| crystal | space group | case | theory | lowest optical phonon at the zone centre (negative if imaginary) [cm⁻¹] |
|---|---|---|---|---|
| CuIrTa | #63 | - | PET-OMAD-S (machine-learned potential) | 57.02 |
| Pt9NiMn2 | #164 | +2.4% biaxial strain in the (0001) plane, other dimensions held | PET-OMat-S (machine-learned potential) | 63.39 |
| TlCoCl3 | P63/mmc | -2.4% biaxial strain in the (10-10) plane | PBEsol | -148.7 |
| Ga2SeTe2 | #9 | - | PBEsol | 36.52 |